| crystal | symmetry | case | theory | remark | result |
|---|---|---|---|---|---|
| Si-site Al at the coincidence heterointerface of CoSi2(111) (Si termination) with Ru(0001) | - | substituting on the most compressed Si site, one solute atom per 0.86 nm², matched at 7:13 surface cells, rotated by 5.2°, Ru strained by 2% and 2% | r2SCAN | not checked against measurements; an idealized interface, with no sites tried inside the Ru | solute binding energy relative to a substitutional site in bulk CoSi2, negative if bound 0.23 eV |
| P at the Σ3 (112)[1-10] symmetric tilt grain boundary (coherent twin) in bcc Mo | - | substitutional solute on the Mo site, 1.37 atoms nm⁻² | PBEsol + Landauer transport | the same calculation in r2SCAN missed its lab check on pure metals' clean boundaries; may not be converged | ΔγGB (specific resistance change from the clean GB) 0.082 fΩ m²; specific resistance 0.730 fΩ m²; mean electron reflection probability 47.5 %; areal Landauer conductance 0.6510 ×10¹⁵ S/m² |
| fluorinated α-Al2O3(0001), with 15.3 F per nm² | - | ligand transfer F* + BCl3 → Cl* + BFCl2, which hands Cl to a top Al atom (originally bonded to 3 O and 3 F; already with 2 Cl in place of as many F), 1.37 nm² cell | RPBE//r2SCAN+rVV10 | not checked against measurements; a surface atom is also pulled from its site | reaction energy from the separated reactants to the adsorbed products, before desorption 0.03 eV |
| disordered RuO2 layer on Ru(0001), with 3.8 OH per nm² (a model of ruthenium's native oxide) | - | reaction BuSH → SBu* + H* (by S-H scission; BuSH = butanethiol), 1.57 nm² cell, gas at 10 Pa | transition-state theory on optB88-vdW//r2SCAN+rVV10 | r2SCAN+rVV10 missed its lab check on sticking probabilities; its electronic state is in doubt; one patch of a glass that a learned potential made | log10 of the first-order rate constant for reaction of the adsorbed species, in s⁻¹, at 250 °C 10.2 |
| gas-phase reaction SnCl2(thf) → SnCl2 + THF | - | thf: tetrahydrofuran | PBE0-D3(BJ) | - | Sn-O bond length to the leaving ligand in the reactant 2.333 Å; total Wiberg-Mayer bond index to the leaving ligand 0.31; relaxed force constant (1/compliance constant) of the scissile bond 60 N/m; net Bader charge on the leaving group in the reactant 0.05 e; electronic dissociation energy to frozen fragments 92 kJ mol⁻¹ |
| Ni at the Σ7 (21-30) symmetric tilt boundary about [0001] in hcp Ru | - | substitutional solute on the Ru site, 3.28 atoms nm⁻² | r2SCAN | the solute changed the boundary's structure | smallest distance between an nickel atom and any ruthenium atom 2.36 Å; q_Bader(Ni solute) -0.03 e; change in grain boundary normal expansion with respect to the clean boundary -0.17 Å |
| GaCl3 on clean W(110) | - | coverage 0.88 per nm², reacted: split into GaCl (on W) and 2 × Cl (on W), 2 Ga-Cl bonds opened | vdW-DF2 | the same calculation in r2SCAN+rVV10 missed its lab check; counts from the monomer, though the vapour can be largely dimers; other products may be lower | ΔE_ads, reactive, from the gas phase (exothermic < 0) -3.43 eV |
| gaseous WO2Cl | - | name: chlorodioxotungsten | ωB97X-D3(BJ) | - | zero-point energy 0.193 eV |
| low-density amorphous structure of InGaZnO4 at 5.53 grams per cubic centimetre | - | 11 O atoms (those within 4 Å of the defect) at an O vacancy holding one H (charge -1; as H on metal; the missing O was bonded to 1 In, 1 Ga and 2 Zn; nearest metals Ga at 1.9 Å, Zn at 2.0 Å, In at 2.2 Å, Zn at 2.7 Å and Ga at 3.5 Å) | r2SCAN | not checked against measurements; a learned potential made the glass; it may ionize in a larger cell; metals trap two of the electrons, and in HSE06 such forms are almost never as stable as charge +1; without the cell's charged background, about 0.2 eV higher per unit of positive charge | average initial-state O 1s core-level binding energy shift relative to the same atoms in the defect-free structure -0.01 eV |
| dissociation of adsorbed Al(CH2CHCH2) into Al* and CH2CHCH2* on Al/Co-terminated CoAl(110) | - | - | rev-vdW-DF2 | - | breaking Al-C bond distance at the TS 2.93 Å; abs(ν_imag) at the TS, rigid slab 51 cm-1; net Bader charge on the adsorbate in the activated complex 0.15 e; ZPE correction to the forward barrier 0.00 eV |
| 4H-SiC(0001), with one H on each top Si atom | - | etch step (*C)SiH3 + H(g) → *C• + SiH4(g) (H• breaking the last Si-C back bond, from the Si side; once the site has reacted with 2 H2), 0.98 nm² cell | r2SCAN+rVV10 | not checked against measurements; on the hexagonally stacked one of this polytype's two terraces | pre-reaction adsorption energy (negative = favorable) -0.07 eV |
| thermal ALD of Rh on Rh(111) from Rh(C2H4)2(acac), then AlH3(N(CH3)3) | - | doses: 10 Pa for 2 s then 100 Pa for 10 s, with 5 s purges, acac: acetylacetonate | a mean-field microkinetic model on r2SCAN+rVV10//rev-vdW-DF2 (worse than guessing on published processes) | this model missed its lab check; the model has no sink for the precursor's carbon, so any that stays limits growth; the slab's lower magnetic state isn't used; the cycles deposit an excess of the co-reactant's metal, with solid RhAl favoured; the co-reactant alone keeps depositing its own metal | net GPC (Rh, 200 °C) 0.0067 atoms/nm² |
| α-Si3N4 | P31c | Sr incorporated on the Si sublattice, Wyckoff position 6c, coordinated by 4 N at an average distance of 1.74 Å | HSE06 | a charge may not be stable | zero-phonon line (ZPL) for electron capture at q = -1 3.38 eV; relaxation energy for electron capture in charge state -1 0.95 eV; average phonon energy for electron capture in charge state -1 89 meV; lower bound on the HR factor for electron capture at charge -1 10.7; configuration-coordinate crossing-point barrier for electron capture by the -1 charge state 1.53 eV; peak emission energy Eem for electron capture at charge -1 (if radiative) 2.42 eV |
| amorphous Ga-Zn oxide (Ga:Zn = 1:5) | - | O atom (bonded to 1 Ga and 2 Zn; 3.16 Å from the defect) at an O vacancy holding one H (charge -1; as H on metal; the missing O was bonded to 4 Zn; nearest metals Zn at 1.8 Å, Zn at 1.8 Å, Zn at 2.2 Å, Zn at 2.7 Å and Zn at 3.3 Å) | r2SCAN | not checked against measurements; a learned potential made the glass; metals trap two of the electrons, and in HSE06 such forms are almost never as stable as charge +1; without the cell's charged background, about 0.2 eV higher per unit of positive charge; with the core hole its sign may differ | initial-state oxygen 1s core-electron binding energy minus its mean value in the film without defects 0.19 eV; O 1s BE shift (initial state only, same atom, defective minus pristine) 0.30 eV |
| monoclinic HfO2 | P21/c | Au on Hf's site, charge 0, spin 1/2, about C1 symmetry, nucleus: Hf with 7 O at 2.07 to 2.16 Å, 2.07 Å from the atom with the most spin | r2SCAN on HSE06 geometries | this charge is never the stable one; the isotropic part lacks core polarization | A_iso(¹⁷⁷Hf) -23.6 MHz; axial hyperfine constant b of hafnium-177 with A∥ = a + 2b 0.68 MHz |
| isolated slab with 6 metal-atom layers built from bulk ferroelectric Pca21 HfO2 in the (001) orientation | - | polarization along c, 1×2 surface cell, positive and negative polar surfaces bearing 2 OH⁻ and 2 H⁺ respectively, Dy-doped (2 on Hf sites, with 1 O vacancy, per 52 Å² cell), dopants in the surface cation layer on the negative side | PBEsol on r2SCAN+rVV10 geometries | not checked against measurements; sensitive to the arrangement of H | change in vacuum-level offset upon doping (positive-polarization face minus negative-polarization face) -0.13 eV |
| amorphous InGaZnO_x (In/Ga/Zn molar ratio 4/2/3) | - | In atom (bonded to 5 O and 1 H; to 5 O without the defect; 1.92 Å from the defect) at interstitial H (charge -1; as H on metal; nearest metals Zn at 1.6 Å, In at 1.9 Å, In at 2.4 Å, In at 3.1 Å and In at 3.2 Å) | HSE06 on r2SCAN geometries | such values missed their lab check, which had only other elements; a learned potential made the glass; usually not the lowest form at this charge; includes a lasting rearrangement of the glass | ¹¹⁵In quadrupole coupling C_Q (eQV_zz/h) -62 MHz |
| C | Fd-3m | substitutional Ru atom, total magnetic moment 0 μB for q = 0 and 1 μB for q = -1 | HSE06 | such energies were too low in their lab check | photon energy of vertical emission on electron capture at charge 0, if radiative 0.11 eV; vertical defect-to-conduction-band transition energy, initial charge -1 0.74 eV; vertical transition energy for radiative hole capture, initial charge state -1 4.56 eV; vertical photoionization energy for hole emission from charge state 0 5.18 eV |
| pair of neutral Ne and Y atoms in vacuum | - | μ < 0 if Y is δ−, lowest-energy electronic solution found | scalar-relativistic r2SCAN | - | dipole moment at R = 0.2 Å 0.07 D; dipole moment at R = 0.25 Å 0.39 D; dipole moment at R = 0.3 Å 2.74 D; dipole moment at R = 0.35 Å 3.15 D; dipole moment at R = 0.4 Å 3.43 D; dipole moment at R = 0.45 Å 3.52 D |
| product complex of the gas-phase reaction Si(CH3)3(N(CH3)2) + Si(OH)3(Si(OH)3) → Si(CH3)3(Si(OH)3) + Si(OH)3(N(CH3)2) | - | singlet; second reactant: a molecular model of an oxygen vacancy, which is an Si-Si bond; surface modeled: silica | ωB97M-V//ωB97X-D3(BJ) | not checked against measurements | 298 K enthalpy referenced to the isolated reactants -72.3 kJ mol⁻¹ |
| NiSi | Pnma | V_Ni-V_Si divacancy | r2SCAN | not checked against measurements; a lower path may exist | ΔVm (c axis) -4.0 Å3; attempt frequency ν* along the c axis (Vineyard) 450 THz; unstable-mode frequency (magnitude) at the saddle point for diffusion along [001] 2.8 THz |
| hydroxylated monoclinic ZrO2 (-111) surface with a bridging OH density of 4.5 nm⁻² | - | reaction O-H* + Ru(EtCp)2 → O-Ru(EtCp)* + EtCpH (Ru(EtCp)2 = bis(ethylcyclopentadienyl)ruthenium) at a full inhibitor layer of ethanol (bound by EtOH + OH* → C2H5O* + H2O; 4.5 per nm²), less one molecule per cell,, 1.33 nm² surface unit cell, gas-phase pressure of 10 Pa | transition-state theory on rev-vdW-DF2//r2SCAN+rVV10 | not checked against measurements; with estimated vibrations | Arrhenius activation energy of the surface reaction starting from the adsorbed state at 250 °C 2.30 eV; log10 of the first-order rate constant for reaction of the adsorbed species, in s⁻¹, at 250 °C -9.7; log10 of the back-reaction rate constant in s⁻¹ at 250 °C 7.8; EA (Arrhenius) for volatile product desorption at 250 °C 0.93 eV; log10 k in s⁻¹ for the product desorption step at 250 °C 11.0; decadic logarithm of the reaction probability per incident molecule at 250 °C -21.9 |
| O on N's site beside a vacancy of N in free-standing monolayer h-BN | - | - | HSE06 | such values missed their lab check | (+/0) donor level above the valence band 1.08 eV; charge-state transition energy E(+1/0) on the absolute vacuum scale -5.48 eV; (0/-) acceptor level above the valence band 4.45 eV; charge-state transition energy E(0/-1) on the absolute vacuum scale -2.12 eV |
| the gas-phase dissociation SiF2(OSiMe3)⁻ → SiF(OSiMe3)⁻ + F | - | - | ωB97M-V//ωB97X-D3(BJ) | not checked against measurements | dissociation energy (T = 0 K) 6.60 eV |